compound, space group, functional, result
monoclinic TaGaRb2Se3S2, C2, r²SCAN+rVV10, calculated density 4.52 g/cm³; formation energy with respect to competing phases 35 meV/atom; cohesion energy 4.21 eV/atom
triclinic Zn14CdMnGe16As24P8, P1, DFT-r2SCAN, calculated density 5.05 g/cm³; formation energy with respect to competing phases 13 meV/atom; cohesion energy 3.09 eV/atom; D(EF) 0.00 per eV per atom